Calculated properties

According to optB88-vdW, Bi substituting for Ta (next to 4 N and 2 O) in TaNO (C2/m) (1 in 16) (remark: doubtful: it includes the strain energy of another functional's geometry) has an energy of substitution of 7.56 eV.
At the DFT-r2SCAN level, a neutral In vacancy (next to 1 N) in As$_{4}$In$_{5}$N (I-4) (30-atom cell) shows a maximum host-atom displacement Δr$_{max}$ of 1.345 Å.